Q: What does DFT (r2SCAN) give for HfSi3Ti2 (C2)?
A: The B0 is 155 GPa.

Q: What does MACE-MPA-0 (machine-learned potential) give for MnSe4Sn4Te (I4/m)?
A: The B0 is 36 GPa.

Task: estimate the PET-MAD-S 1.6 (machine-learned potential) result for Ga5In2P3Sb4 (R3m).
Answer: B0 57 GPa

Q: What does MACE-MPA-0 (machine-learned potential) give for Al4Co8Nb3Ti (Pm-3m)?
A: The B0 is 210 GPa.

Task: estimate the DFT-PBEsol result for BiGaSn2 (I-42d).
Answer: B0 41 GPa

Task: estimate the hybrid DFT (HSE06) result for Zr10AlSnSb4 (I422).
Answer: B0 120 GPa

Q: What does DFT (r2SCAN) give for BeS2Te2Zn3 (Cmm2)?
A: The B0 is 65 GPa.

Q: What does PET-OMat-S (machine-learned potential) give for GaN2PZr4 (P-6m2)?
A: The B0 is 144 GPa.

Task: estimate the DFT-PBEsol result for Sr2Rh3AgSb4 (P-4m2).
Answer: B0 96 GPa

Task: estimate the DFT-PBEsol result for HfRhPtIn (I-4m2).
Answer: B0 193 GPa

Q: What does SevenNet-l3i5 (machine-learned potential) give for BCl2CsO3Zn2 (R32)?
A: The B0 is 23 GPa.

Task: estimate the SevenNet-l3i5 (machine-learned potential) result for Zr2Ni2Ag (P4/mbm).
Answer: B0 137 GPa

Q: What does EAM (force field) give for Co2Ni5Pd4 (C2/m)?
A: The B0 is 158 GPa.

Q: What does DFT-PBEsol give for Ta3TiVC5 (I4mm)?
A: The B0 is 322 GPa.

Task: estimate the MACE-MPA-0 (machine-learned potential) result for ordered ScTa0.5Nb0.5O4 (Immm).
Answer: B0 180 GPa

Q: What does hybrid DFT (HSE06) give for BiGeSc2Te2Y2 (P2/m)?
A: The B0 is 64 GPa.

Task: estimate the rVV10 result for ordered Sn0.5Ge0.5S0.5Se1.5 (Cm).
Answer: B0 36 GPa

Task: estimate the DFT-PBEsol result for FeTa6V (I4/mmm).
Answer: B0 215 GPa

Q: What does PET-OMat-S (machine-learned potential) give for CaFeGe2Ir (I-4m2)?
A: The B0 is 105 GPa.

Task: estimate the EAM (force field) result for Ag5Al4 (I4/mmm).
Answer: B0 107 GPa

Task: estimate the MACE-MPA-0 (machine-learned potential) result for ordered FeCoPd2As0.5P1.5 (Fmm2).
Answer: B0 175 GPa

Task: estimate the DFT (r2SCAN) result for Be2CuGaSe4 (I-42m).
Answer: B0 76 GPa

Task: estimate the hybrid DFT (HSE06) result for WIrRhAl (I4/mmm).
Answer: B0 293 GPa

Q: What does PET-OMAD-S (machine-learned potential) give for AgCa4CuN2 (Amm2)?
A: The B0 is 52 GPa.

Q: What does DFT-PBEsol give for CuMn2Ti6V6 (Fmmm)?
A: The B0 is 163 GPa.

Task: estimate the DFT-PBEsol result for HfMnO4 (P2/c) (remark: not the ground state).
Answer: B0 207 GPa

Task: estimate the rVV10 result for Cu2HfSe3 (P2_1/m).
Answer: B0 34 GPa

Task: estimate the MACE-MPA-0 (machine-learned potential) result for In3GaP2Sb2 (P3m1).
Answer: B0 53 GPa

Q: What does DFT-PBEsol give for Mg4IrCu2 (R-3m)?
A: The B0 is 74 GPa.

Q: What does DFT-PBEsol give for Ag4CuIn (P4/mmm)?
A: The B0 is 107 GPa.

Task: estimate the DFT-PBEsol result for Al2SSi (I-42d).
Answer: B0 69 GPa

Q: What does PET-OMat-S (machine-learned potential) give for Co2PdSe4 (C2/m)?
A: The B0 is 77 GPa.